{"formula": "amorphous InGaZnO4 (a-InGaZnO4)", "case": "O atom (bonded to 2 In, 1 Ga and 1 Zn; 3.32 Å from the defect) at an O vacancy holding one H (charge -1; as H on metal; the missing O was bonded to 1 In, 1 Ga and 1 Zn; nearest metals In at 1.5 Å, Ga at 1.6 Å, Ga at 2.6 Å, Ga at 3.5 Å and Ga at 3.6 Å)", "xc": "HSE06 on r2SCAN geometries", "remark": "such values missed their lab check; a learned potential made the glass; the structure isn't a minimum in HSE06; metals trap two of the electrons, and in HSE06 such forms are almost never as stable as charge +1", "quadrupole coupling C_Q of ¹⁷O [MHz]": 1.39}